(11-2) Ba1 O8 P2 Si1 surface (space group #12); DFT (r2SCAN); surface energy: 0.68 J/m²
Cd1 Se4 Th5 (space group #87); r²SCAN+rVV10; energy above competing phases: 62 meV/atom
Co1 Zn1 (space group #123), double counting: fixed, bands: r2scan, kelvin: 300; r²SCAN+DMFT at 300 K with a fixed double counting; magnetic ions' share of the states at the poorer edge of the gap by DMFT, taken as 0 if there is no gap or a wide band sets it: 0.00 %
Cr1 Ir1 Si2 (space group #14); DFT (r2SCAN); volume: 13.5 Å³ per atom
Ba5Fe8Ru2As10 (space group I4/m); DFT (r2SCAN); volume: 21.2 Å³ per atom
AuGa2 (space group Fm-3m), (100) surface; DFT (r2SCAN); work function: 4.62 eV
CuZr2N3 (space group R-3m); DFT (r2SCAN); density: 6.03 g/cm³; energy above competing phases: 36 meV/atom; cohesive energy: 6.31 eV/atom
C1 Co1 Fe2 Nb3 (space group #227), double counting: fixed, bands: pbesol, kelvin: 600; PBEsol+DMFT at 600 K with a fixed double counting; magnetic ions' share of the states at the poorer edge of the gap by DMFT, taken as 0 if there is no gap or a wide band sets it: 0.00 %
Be1 O2 Sr1 (space group #122); DFT (r2SCAN); volume: 11.2 Å³ per atom
Fe3RhAl4 (space group P4/mmm), (110) surface; DFT (r2SCAN); surface energy: 2.05 J/m²
C1 Li1 Mn1 (space group #57); DFT (r2SCAN); energy of formation: -0.03 eV per atom
C1 Ga5 (space group #10); DFT (r2SCAN); volume: 18.8 Å³ per atom